According to r2SCAN meta-GGA, tetragonal SrCd2Ge2 [I4/mmm, #139] has a theoretical E_gap of 0.00 eV.